Calculations on the elementary step CH₃CH₂I* → CH₃CHI* + H* on Cl-covered Ru(0001) with 5.9 preadsorbed Cl atoms per nm² (supercell area of 1.02 nm²) with RPBE//rev-vdW-DF2 (remark: the barrier may be too high, as the path starts above the reactants' lowest state; any barrier to entering the layer is left out) yield an energy of the transition state relative to the gas-phase reactant of 1.33 eV.
Calculations on the reaction Ru(Me-amd)2(CO)2(g) + AlH(CH3)2(g) → RuAl(s) + 3 C2H4(g) + 4 HCN(g) + 2 CO(g) + 9/2 H2(g) (Me-amd: N,N'-dimethylacetamidinate) with ωB97M(2) with measured sublimation enthalpies and rev-vdW-DF2's formation energy of the solid (remark: the same calculation in ωB97M-V missed its lab check) yield a reaction enthalpy at 298 K of 6.93 eV.
Calculations on beryllium diffusion via vacancies in tungsten monocarbide (P6̄m2, no. 187) (on the C sublattice, in a pair with one C vacancy) with r2SCAN (remark: not checked against measurements) yield a solute-vacancy binding energy (positive if they attract) of 0.36 eV.
With LAK on r2SCAN geometries, we obtain for an In atom (bonded to 6 O; 3.95 Å from the defect) at an O vacancy (charge +2; the missing O was bonded to 2 In and 1 Ga; nearest metals In at 2.5 Å, Ga at 2.6 Å, In at 2.6 Å, In at 3.2 Å and In at 3.5 Å) in amorphous In-Ga-Zn oxide (In:Ga:Zn = 4:1:1) (remark: such values missed their lab check, which had only other elements; a learned potential made the glass) a quadrupole coupling C_Q of ¹¹⁵In of 269 MHz.
With ωB97M-V//ωB97X-D3(BJ), we obtain for the gas-phase protolysis WH2Cp2 + CH3SH → WH(CH3S)Cp2 + H2 a Eckart tunneling factor at the highest transition state (100 °C) of 1.5, a Eckart tunneling factor at the highest transition state (200 °C) of 1.3, a Eckart tunneling factor at the highest transition state (300 °C) of 1.2 and a Eckart tunneling factor at the highest transition state (400 °C) of 1.1.
Calculations on an O atom (bonded to 1 In and 2 Ga; 2.93 Å from the defect) at an O vacancy holding two H (charge +2; as one H on metal and a hydroxyl; the missing O was bonded to 1 In, 1 Ga and 1 Zn; nearest metals Ga at 2.0 Å, In at 2.2 Å, Zn at 2.2 Å, Ga at 3.2 Å and Ga at 3.8 Å) in amorphous 1:4:1 indium-gallium-zinc oxide with LAK on r2SCAN geometries (remark: such values missed their lab check; a learned potential made the glass) yield a quadrupole coupling C_Q of ¹⁷O of 5.43 MHz.
With transition-state theory on RPBE with r2SCAN+rVV10's prefactor, we obtain for one adsorbed Ta atom on an Rh(100) substrate (remark: the same calculation in r2SCAN+rVV10 missed its lab check on barriers; the adatom is metastable, as it's lower once it enters or rearranges the surface; the prefactor is assumed, and may be tenfold off) a rate per path of exchange with a surface atom (25 °C) of 1.7e-05 s⁻¹, a rate per path of exchange with a surface atom (100 °C) of 0.046 s⁻¹, a rate per path of exchange with a surface atom (250 °C) of 370 s⁻¹ and a rate per path of exchange with a surface atom (400 °C) of 55000 s⁻¹.
With LC-ωPBE-D3(BJ)/SMD//B3LYP-D4, we obtain for the aqueous cleavage of the Si-Br bond of Si(SiH3)3-Br (a cluster model of silicon after a halogen's etch) by HF (6 further explicit waters, etchant at 1 mol/L, associative path) (remark: this method missed its lab check; rough, as its top isn't a saddle) a Gibbs energy barrier at 25 °C (largest rise from the reactants or any minimum reached first) of 34.8 kJ/mol and a log10 of the Eyring rate per bond in s⁻¹ (25 °C, 1 mol/L of etchant) of 6.7.
Calculations on C on Al's site next to La on Al's site in α-Al2O3 (R-3c) (charge 0, C1 symmetry, local vibrational mode: the 2nd highest of 3) with r2SCAN (remark: its lab check passed, but had no case like this) yield a harmonic wavenumber of 1160 cm-1 and a harmonic wavenumber (¹³C in place of ¹²C at the defect's C) of 1138 cm-1.
With rev-vdW-DF2, we obtain for an ordered monolayer of the carboxylic acid C13H23F3O2 (R-COOH → RCOO* + ½ H2, R = 12,12,12-trifluorododecyl) on bare W(110) surface (3.54 molecules per square nanometre, with 1 in the computational cell) (remark: a carboxylate has bent over, and binds through its carbon too) a number of gauche bonds in the tails of 0 per cell, a mean number of bonds to the surface of 6 per molecule, a mean bond length from the molecule's O to the surface's W of 2.18 Å and a mean bond length from the molecule's C to the surface's W of 2.47 Å.
Calculations on gaseous W(CO)4(NMe3) (name: tetracarbonyl(trimethylamine)tungsten) with ωB97M-V//ωB97X-D3(BJ) yield a C 2p share of the extra electron's orbital in the relaxed anion of 40 %, a W 5d share of the extra electron's orbital in the relaxed anion of 24 %, a O 2p share of the extra electron's orbital in the relaxed anion of 16 %, a C 2s share of the extra electron's orbital in the relaxed anion of 5 %, a W 6s share of the extra electron's orbital in the relaxed anion of 4 % and a share of the extra electron's orbital in the relaxed anion that lies outside the free atoms' occupied shells of 9 %.
With r2SCAN+rVV10, we obtain for the reaction OH* + H* → O* + H2(g) (elimination from an adsorbed fragment; the group's H leaves with the other site's H, and its O atom bonds to that site) at two neighbouring top atoms (Al-OH and Al-H) on AlN(0001) with co-adsorbed H on surrounding sites (fractional H surface coverage 0.75, slab supercell with 1.00 nm² surface area per side) (remark: not checked against measurements; the surface rearranged as it relaxed) a desorption energy of the gaseous product of 0.17 eV.